DFT results

ZrGeSi (F222) by r2SCAN -> density 6.132 g/cm³, mean distance to the nearest neighbour 2.693 Å, lattice constant a 5.183 Å, lattice constant b 8.843 Å, lattice constant c 9.073 Å, mean distance from the Zr site to its 10 nearest neighbours 2.879 Å
InGaAlAs$_3$ (P3m1) by PET-OMat-S (machine-learned potential) -> shear modulus (Hill average) 32.21 GPa, Young's modulus (Hill average) 81.27 GPa, elastic constant C11 104.6 GPa, elastic constant C12 34.46 GPa, elastic constant C13 29.68 GPa, elastic constant C33 114.4 GPa
ilmenite-type ZnSnO$_3$ (R-3), at p = 4.5 GPa by MACE-MPA-0 (machine-learned potential) -> volume 11.6 Å³/atom
LiNbO$_3$ (C2/m), ε = +1.6% along [010], all other strain components zero by PBEsol -> hole mass (harmonic mean over directions) 1.503 m_e, energy relative to the unstrained cell 1.828 meV/atom, uniaxial stress, positive in tension 3.249 GPa
NaLaTi$_2$O$_6$ (Fm-3m), at p = 12 GPa by PBE -> bulk modulus 232 GPa
NbPtS$_2$Se$_2$ (P2/m) by LDA -> density of states at the Fermi level 0.710 states/eV per atom
LiNa$_7$O$_4$ (C2/m) by mBJ -> electron effective mass 0.61 m_e
MnFeCoNi (P2/m), (001) plane strained biaxially by -2.25% by LDA -> magnetic moment 1.25 μB/atom [measured: unstrained MnFeCoNi (fcc, Fm-3m): saturation moment per atom 0.19 μB (as-cast, not at 0 K)]
In$_2$AgZn (Fm-3m) by PET-OMAD-S (machine-learned potential) -> elastic constant C11 51.59 GPa, elastic constant C12 65.40 GPa, elastic constant C44 1.48 GPa
Ga7AlP8 (P3m1), -1% biaxial strain in the (0001) plane by revPBE -> electron effective mass 0.33 m_e
HfZr3O8 (P-4m2), +1% biaxial strain in the (001) plane by PBEsol -> energy relative to the unstrained cell 3.620 meV/atom, mean in-plane stress, positive in tension 5.615 GPa
HgZnS$_2$ (P6$_3$mc), at p = 1.5 GPa by PBE+U -> electron effective mass 0.09 m_e
TiVSi$_4$ (F222), (100) plane strained biaxially by -2.4% by PBE -> longest distance from Ti to its first shell of neighbours 2.693 Å, strain normal to the (100) plane 0.876 %
Cu$_4$CdZnSn$_2$S$_8$ (P-42m) by HSE06 -> calculated smallest direct gap 1.142 eV
FeI$_2$, sheet, in-plane ε$_{xx}$ = ε$_{yy}$ = +2.4% by PW91 -> magnetic moment 1.33 μB/atom
Sn$_2$NBr, sheet by r2SCAN -> mean in-plane Young's modulus of the sheet 58.31 N/m
CdCuO2 (P4/mmm) by vdW-DF-C09 -> volume 11.4 Å³/atom
Sb$_4$Se$_3$S$_3$, sheet by PBE (remark: doubtful) -> ionization potential 5.01 eV
YSc$_4$GaN$_6$ (Cmmm), (010) plane strained biaxially by +1.6% by HSE03 -> calculated smallest direct gap 1.305 eV
TlCrSi$_2$O$_6$ (C222) by PBE+U -> lattice constant a 5.567 Å, lattice constant b 10.28 Å, lattice constant c 5.589 Å
HfTiS4, sheet, +1% biaxial strain in its plane by HSE06 -> electron affinity 5.36 eV
K$_2$Mn$_2$O$_3$ (P2$_1$/c) by PBE -> lattice constant a 6.083 Å, lattice constant b 6.453 Å, lattice constant c 6.551 Å, density 3.375 g/cm³, mean distance to the nearest neighbour 2.220 Å, β of the conventional cell 115.4 °
In$_5$PAs$_4$ (I-4), (001) plane strained biaxially by -1% by r²SCAN+D3(BJ)-ATM -> volume 27.3 Å³/atom
Zr$_4$S$_7$Se (R3m) by r2SCAN -> formation energy -1.79 eV/atom